First-principles data

Task: estimate the optB88-vdW//r2SCAN+rVV10 result for the reaction O-H* + HfCp(NMe2)3 → O-Hf(C5H5)(NMe2)2* + HNMe2 (HfCp(NMe2)3 = (cyclopentadienyl)tris(dimethylamido)hafnium) at a full inhibitor layer of benzenethiol (bound by PhSH + OH* → C6H5S* + H2O; 4.2 per nm²) on amorphous HfO2 with 6.7 OH per nm² (1.19 nm² cell) (remark: not checked against measurements; a surface atom is drawn up, over an unknown barrier; one patch of a glass that a learned potential made; the separated products may be too high).
Answer: overall reaction energy, separated reactants to separated products 0.38 eV

Task: estimate the rev-vdW-DF2 result for Ru(CH₂CHCH₂)₂* dissociation into Ru(CH₂CHCH₂)* and CH₂CHCH₂* on Ru(0001) (remark: this method puts whole depositions too far uphill).
Answer: ΔE of reaction with adsorbates at infinite separation -0.13 eV

Task: estimate the rev-vdW-DF2 result for the reaction OH* → H* + O* on Al-terminated RuAl(100) precovered with 20.5 O per nm² (1.07 nm² cell) (remark: not checked against measurements; the surface itself rearranges; the layer rearranges into a higher form than its reference, and a lower one may exist; an adsorbed state may be short-lived; the layer has a lower arrangement that the search missed; may include a further rebuilding of the surface).
Answer: ΔE of reaction with adsorbates at infinite separation 0.64 eV

Task: estimate the r2SCAN+rVV10 result for the reaction Si-O + HCl → Si-Cl + H-O of one molecule with one Si-O bond in Si₂₂C₂₂O₃₃H₆₆ supercell representing low-k OSG (SiCOH) with one terminal methyl per Si (mean over 3 typical bonds) (remark: this method missed its lab check on reaction energies; the glass is a bond-switching model).
Answer: reaction energy ΔE referenced to the isolated molecule and the bare glass, negative if favorable 0.27 eV